Calculated properties

rVV10 run on litharge (lead(II) oxide) finished: density = 9.626 g/cm³, mean distance to the nearest neighbour = 2.273 Å, lattice constant a = 3.564 Å, lattice constant c = 6.064 Å, mean distance from the Pb site to its 4 nearest neighbours = 2.499 Å [lab value: density = 9.14 g/cm³ (litharge, tetragonal, specific gravity), a = 3.99 Å (red, tetragonal, X-ray diffraction)]
r2SCAN meta-GGA run on SrPdNiZn5 (#44) finished: density = 6.780 g/cm³, mean distance to the nearest neighbour = 2.522 Å, lattice constant a = 4.007 Å, lattice constant b = 7.253 Å, lattice constant c = 9.769 Å, mean distance from the Zn site to its first shell of neighbours = 2.655 Å
r2SCAN meta-GGA run on CuSn6Sb2 (P-62m) finished: density = 7.160 g/cm³, mean distance to the nearest neighbour = 2.937 Å, lattice constant a = 8.042 Å, lattice constant c = 4.221 Å, mean distance from the Sn site to its first shell of neighbours = 3.288 Å
r2SCAN meta-GGA run on alpha-titanium (#194) finished: density = 4.592 g/cm³, mean distance to the nearest neighbour = 2.872 Å, lattice constant a = 2.937 Å, lattice constant c = 4.635 Å, mean distance from the Ti site to its 12 nearest neighbours = 2.904 Å [lab value: density = 4.5 g/cm³ (298 K), a = 2.95, c = 4.683 Å (α, hcp)]
r2SCAN meta-GGA run on La3RhS2 (#139) finished: density = 6.194 g/cm³, mean distance to the nearest neighbour = 2.897 Å, lattice constant a = 4.219 Å, lattice constant c = 17.58 Å, mean distance from the S site to its 6 nearest neighbours = 2.990 Å
GGA-PBEsol run on Ti2V2C3 (#160) finished: density = 5.340 g/cm³, mean distance to the nearest neighbour = 2.039 Å, lattice constant a = 2.988 Å, lattice constant c = 28.19 Å, mean distance from the V site to its first shell of neighbours = 2.045 Å
r2SCAN meta-GGA run on Ta2Hf5 (#12) finished: density = 14.18 g/cm³, mean distance to the nearest neighbour = 2.816 Å, lattice constant a = 10.50 Å, lattice constant b = 4.894 Å, lattice constant c = 5.756 Å, β of the conventional cell = 96.70 °
r2SCAN meta-GGA run on silicon telluride (Si2Te3) (#1) finished: density = 5.094 g/cm³, mean distance to the nearest neighbour = 2.576 Å, lattice constant a = 5.703 Å, lattice constant b = 6.905 Å, lattice constant c = 8.120 Å, mean distance from the Si site to its first shell of neighbours = 3.033 Å [lab value: Si2Te3 (hexagonal, P-31c): density = 4.53 g/cm³ (X-ray)]